Calculations on the etch step (*Ge)(*GeH)(*Si)Si(OH) + H2O(g) → (*Ge)(*Si)Si(OH)2 + *GeH2 (H2O breaking the Si-Ge dimer bond) on H-terminated Si0.5Ge0.5(100)-(2×1) with one H per dimer atom (1.22 nm² surface cell, reaction at Si breaking its 2.46 Å bond, initial-state bond distances 1.66 Å (O), 2.36 Å (Si), 2.40 Å (Ge) and 2.46 Å (Ge)) with HSE06-D3(BJ)//r2SCAN+rVV10 (remark: not checked against measurements; one random arrangement of the alloy) yield a reactant adsorption energy (negative if bound) of -0.44 eV and a reaction energy ΔEr (product relative to isolated reactants) of -0.94 eV.
Calculations on MoHfSi (Pnma, no. 62) (relaxed using the r2SCAN functional, b the shortest axis and c the longest) with PBEsol + Boltzmann transport with a constant relaxation time (remark: the same calculation in r2SCAN missed its lab check on Hall coefficients for a constant mean free path; a component's sign depends on the scattering that is assumed) yield an ordinary RH at 295 K (H ∥ a, low-field limit, negative if electron-like) of -2.61 ×10⁻¹⁰ m³/C, a weak-field ordinary Hall coefficient at 295 K with the magnetic field along the b axis of -6.53 ×10⁻¹⁰ m³/C, a 295 K low-field ordinary Hall coefficient (B along c, electrons negative, holes positive) of -0.109 ×10⁻¹⁰ m³/C and an ordinary RH at 295 K (low-field limit, directional average, negative if electron-like) of -3.08 ×10⁻¹⁰ m³/C.
With rev-vdW-DF2, we obtain for CHCHC* on the N-terminated ε-TaN(10-11) surface a total net Bader charge summed over the adsorbate atoms of -1.22 e, a work function change upon adsorption at one adsorbate per 1.12 nm² of 0.13 eV and a highest-frequency harmonic mode of the adsorbate of 3013 1/cm.
Calculations on cerium-doped tetragonal-phase ZrO2 (P42/nmc), doping level 6.25% of cation sites (unstressed, disorder represented by a single Zr30Ce2O64 quasirandom cell) with r2SCAN+rVV10 yield an effective coordination number of Ce of 7.6, a mean interatomic distance from Ce to its bonded neighbors of 2.292 Å, an effective coordination number of Zr of 6.7, a mean interatomic distance from Zr to its bonded neighbors of 2.159 Å, an effective coordination number of O of 3.4 and a mean interatomic distance from O to its bonded neighbors of 2.166 Å.
With ωB97M-V//ωB97X-D3(BJ), we obtain for the gas-phase dissociation SiH2Et⁺ → SiH2 + C2H5⁺ (remark: not checked against measurements) an energy change on dissociation at 0 K of 3.54 eV.
Calculations on oxygen-deficient m-ZrO2, S.G. P21/c, 1.56% of the oxygen sublattice vacant without charge compensation (Zr32O63 cell at its equilibrium lattice parameters) with HSE06 (remark: not checked against measurements) yield a one third of the trace of the static dielectric tensor at fixed strain of 19.2, a mean optical dielectric constant of 4.67, a lowest principal static dielectric constant at constant strain of 16.1, an ε2^S (static, ε1^S ≤ ε2^S ≤ ε3^S, principal values) of 19.8 and a largest principal static dielectric constant at fixed strain of 21.6.
With HSE06 (relaxed in HSE06), we obtain for interstitial Cl in amorphous In-Zn oxide (In:Zn = 1:5) (at a site where it rests at charge -1 as a chloride ion, with Cl bonded to Zn at 2.29 Å, In at 2.73 Å, Fermi level at the conduction band minimum, against ½Cl2) (remark: a learned potential made the glass; not checked against measurements; one site in one model; includes a lasting rearrangement of the glass) an E^f (q = -1) of -1.30 eV.
Calculations on CF3C(O)2CHC(O)CFO adsorbed on Cu(111) with rev-vdW-DF2 yield a minimum adsorbate–surface O–Cu distance of 1.99 Å, a d_max(O-C) within the adsorbate of 1.42 Å, a d_max(C-F) within the adsorbate of 1.36 Å and a max. C-C bond length (adsorbate) of 1.56 Å.
Calculations on the first transition state in the aqueous cleavage of the Si-N bond of Si(NH2)(OH)2-N(SiH3)2 (a cluster model of silicon nitride) by F⁻ (3 further explicit waters, etchant at 1 mol/L, associative path; at this point: Si-F forms) with B3LYP-D4/C-PCM yield a length of the Si–N bond to the leaving group of 1.738 Å, an absolute value of the imaginary frequency of 106 1/cm, a d(Si–F) of the forming bond of 2.349 Å and an angle between the incoming and leaving groups at the reaction center of 81 °.
Calculations on an O atom (bonded to 4 Zn; 3.74 Å from the defect) at interstitial H (charge +1; as a hydroxyl; nearest metals Zn at 2.3 Å, Zn at 2.3 Å, Zn at 2.5 Å, Zn at 2.5 Å and In at 2.6 Å) in amorphous In-Zn-O with In:Zn = 1:3 with HSE06 on r2SCAN geometries (remark: such values missed their lab check; a learned potential made the glass) yield a ¹⁷O C_Q of 1.76 MHz.
Calculations on NbLiO3 (R3c, no. 161) (LiNbO3-type, uniaxial tension along [10-11], other stress components relaxed) with RPBE (remark: the same calculation in r2SCAN missed its lab check; the structure may change to another form before the highest stress; in r2SCAN an instability sets in before the peak) yield an ideal strength in tension (first peak of the true stress vs. strain curve) of 5.90 GPa.
Calculations on an O atom (bonded to 4 In; 3.48 Å from the defect) at an O vacancy holding one H (charge +1; as H on metal; the missing O was bonded to 4 In; nearest metals In at 2.0 Å, In at 2.1 Å, In at 2.4 Å, In at 2.4 Å and In at 3.7 Å) in am-In2O3 with HSE06 on r2SCAN geometries (remark: such values missed their lab check; a learned potential made the glass) yield a ¹⁷O C_Q of 3.25 MHz.